Calculated properties

r²SCAN predicts that Zn2SnO4 (P4122) with F on 6.25% of the O sites (3.1×10²¹ cm⁻³) (periodic array of neutral dopants, site beside 3 Zn and 1 Sn, at the undoped r2SCAN lattice, site symmetry 1, no spin-orbit coupling) (remark: the same calculation in HSE06 missed its lab check; another form is close in energy, and other methods may prefer it) has a band-filling shift of the absorption edge for as many electrons in the rigid bands of the dopant-free host of 1.912 eV, an electron optical mass (pristine host, rigid-band model, same carrier concentration) of 0.591 m₀ and an unscreened ħω_p (undoped host, rigid bands, same electron concentration) of 2.68 eV. r²SCAN gives Re-doped β-Ga2O3 (C2/m, 4.17% of Ga sites substituted, 1.6×10²¹ cm⁻³) (periodically repeated neutral dopants, site with 6 O neighbors and point symmetry m, r2SCAN lattice constants of the pristine host, no SOC) (remark: the same calculation in HSE06 missed its lab check; dopant states pin the Fermi level, so the carrier count is an estimate) a band-filling shift of the absorption edge for as many electrons in the rigid bands of the dopant-free host of 0.604 eV, an electron optical mass (pristine host, rigid-band model, same carrier concentration) of 0.350 m₀ and an unscreened ħω_p (undoped host, rigid bands, same electron concentration) of 1.17 eV. LAK on r²SCAN geometries gives Br-substituted cubic ZnS (F-43m) ([Br] = 8.0×10²⁰ cm⁻³, 3.12% of S sites) (neutral dopants on a regular lattice, r2SCAN cell of the dopant-free crystal, SOC off) (remark: the same calculation in HSE06 missed its lab check) a band-filling shift of the absorption edge for as many electrons in the rigid bands of the dopant-free host of 1.041 eV, an electron optical mass (pristine host, rigid-band model, same carrier concentration) of 0.462 m₀ and an unscreened ħω_p (undoped host, rigid bands, same electron concentration) of 1.54 eV. TASK on r²SCAN geometries gives Te-doped InSb (F-43m, 4.5×10²⁰ cm⁻³, 3.12% of Sb sites substituted) (regular array of uncharged dopant atoms, r2SCAN+rVV10-optimized cell of the undoped host, spin-orbit effects omitted) (remark: the same calculation in HSE06 missed its lab check) a band-filling shift of the absorption edge for as many electrons in the rigid bands of the dopant-free host of 1.089 eV, an electron optical mass (pristine host, rigid-band model, same carrier concentration) of 0.192 m₀ and an unscreened ħω_p (undoped host, rigid bands, same electron concentration) of 1.80 eV. LAK on r²SCAN geometries gives GaSb (F-43m) with Ge on 3.12% of the Ga sites (5.5×10²⁰ cm⁻³) (periodic array of neutral dopants, at the undoped r2SCAN+rVV10 lattice, no spin-orbit coupling) (remark: the same calculation in HSE06 missed its lab check) a band-filling shift of the absorption edge for as many electrons in the rigid bands of the dopant-free host of 0.501 eV, an electron optical mass (pristine host, rigid-band model, same carrier concentration) of 0.178 m₀ and an unscreened ħω_p (undoped host, rigid bands, same electron concentration) of 2.06 eV. r²SCAN gives Na-doped CdTe (F-43m, 2.3×10²⁰ cm⁻³, 1.56% of Cd sites substituted) (regular array of uncharged dopant atoms, r2SCAN+rVV10-optimized cell of the undoped host, spin-orbit effects omitted) (remark: the same calculation in HSE06 missed its lab check) an increase in the optical gap ΔEg,opt (undoped host, rigid bands, equal hole density) of 0.161 eV, an optical effective mass of the undoped host at the same hole concentration in the rigid-band approximation of 0.599 m₀ and an unscreened plasma energy of the undoped host in the rigid-band approximation at the same hole concentration of 0.721 eV. TASK on r²SCAN geometries predicts that InN:C (P6₃mc) with [C] = 4.5×10²⁰ cm⁻³ (1.39% of In sites) (supercell with periodic neutral dopants, lattice constants from r2SCAN for the undoped host, m site, no spin-orbit) (remark: the same calculation in HSE06 missed its lab check) has a band-filling shift of the absorption edge for as many electrons in the rigid bands of the dopant-free host of 1.279 eV, an electron optical mass (pristine host, rigid-band model, same carrier concentration) of 0.308 m₀ and an unscreened ħω_p (undoped host, rigid bands, same electron concentration) of 1.41 eV. r²SCAN predicts that Mn-doped InAs (F-43m, 5.6×10²⁰ cm⁻³, 3.12% of In sites substituted) (regular array of uncharged dopant atoms, r2SCAN+rVV10-optimized cell of the undoped host, spin-orbit effects omitted) (remark: the same calculation in HSE06 missed its lab check) has an increase in the optical gap ΔEg,opt (undoped host, rigid bands, equal hole density) of 0.396 eV, an optical effective mass of the undoped host at the same hole concentration in the rigid-band approximation of 0.473 m₀ and an unscreened plasma energy of the undoped host in the rigid-band approximation at the same hole concentration of 1.27 eV. TASK on r²SCAN geometries gives GaN:Hf (P6₃mc) with [Hf] = 6.1×10²⁰ cm⁻³ (1.39% of Ga sites) (neutral dopants on a regular lattice, r2SCAN cell of the dopant-free crystal, SOC off) (remark: the same calculation in HSE06 missed its lab check) a band-filling shift of the absorption edge for as many electrons in the rigid bands of the dopant-free host of 1.070 eV, an electron optical mass (pristine host, rigid-band model, same carrier concentration) of 0.363 m₀ and an unscreened ħω_p (undoped host, rigid bands, same electron concentration) of 1.52 eV. r²SCAN predicts that Al-substituted cubic ZnS (F-43m) ([Al] = 8.0×10²⁰ cm⁻³, 3.12% of Zn sites) (neutral dopants on a regular lattice, r2SCAN cell of the dopant-free crystal, SOC off) (remark: the same calculation in HSE06 missed its lab check) has a band-filling shift of the absorption edge for as many electrons in the rigid bands of the dopant-free host of 1.116 eV, an electron optical mass (pristine host, rigid-band model, same carrier concentration) of 0.455 m₀ and an unscreened ħω_p (undoped host, rigid bands, same electron concentration) of 1.56 eV. LAK on r²SCAN+rVV10 geometries gives γ-InSe (R3m) doped with Cd on 6.25% of the In sites (1.1×10²¹ cm⁻³) (layered bulk, q = 0 dopants in a periodic supercell, site adjacent to 3 Se and 1 In on the −z side of its layer, cell fixed at the host r2SCAN+rVV10 lattice, dopant site 3m, spin-orbit coupling not included) (remark: the same calculation in HSE06 missed its lab check; another form is close in energy, and other methods may prefer it) an increase in the optical gap ΔEg,opt (undoped host, rigid bands, equal hole density) of 0.878 eV, an optical effective mass of the undoped host at the same hole concentration in the rigid-band approximation of 0.677 m₀ and an unscreened plasma energy of the undoped host in the rigid-band approximation at the same hole concentration of 1.47 eV.